Computed values

Compound  Symmetry  System  observed  Method  Remark  Result
UIrSi  Pnma, #62  (001) biaxial strain, ε∥ = +1.5%, ε⊥ = 0  -  EV93  -  density of states within about 0.4 eV of the Fermi level 1.506 states/eV per atom; spin polarisation near the Fermi level 50.27 %; largest spin moment on one atom 1.511 μB
CaMn2O5  Pmmn, #59  -  -  DFT-PBEsol  not the ground state  density of states within about 0.4 eV of the Fermi level 0.219 states/eV per atom; spin polarisation near the Fermi level 72.64 %; largest spin moment on one atom 2.600 μB
ZrIrSi  Pnma, #62  -  -  BLYP  -  density of states within about 0.4 eV of the Fermi level 0.546 states/eV per atom
PbSi7C3Ge5  R3m, #160  under 4 GPa  -  r²SCAN+SOC  -  density of states within about 0.4 eV of the Fermi level 0.094 states/eV per atom
Fe3Co2Pt6Ni  Amm2, #38  under 4.5 GPa  -  OFR2  -  density of states within about 0.4 eV of the Fermi level 0.872 states/eV per atom; spin polarisation near the Fermi level -41.51 %; largest spin moment on one atom 3.031 μB
MnAl  P4/mmm  spins up-up-down  MnAl (τ, P4/mmm): ordered moment 1.94 μB (for Mn)  DFT (LDA)  -  density of states within about 0.4 eV of the Fermi level 0.893 states/eV per atom; spin polarisation near the Fermi level -1.05 %; largest spin moment on one atom 2.131 μB; energy relative to the parallel start 108.7 meV per Mn atom
TaRuSi  Pnma  -  -  DFT-PBEsol  -  density of states within about 0.4 eV of the Fermi level 0.603 states/eV per atom
PuAl3  R-3m, #166  uniaxial strain ∥ [11-20]: +2.4%  -  DFT-PBEsol  not the ground state  density of states within about 0.4 eV of the Fermi level 1.680 states/eV per atom; spin polarisation near the Fermi level 72.29 %; largest spin moment on one atom 4.807 μB; energy relative to the unstrained cell 3.574 meV/atom; uniaxial stress, positive in tension 2.430 GPa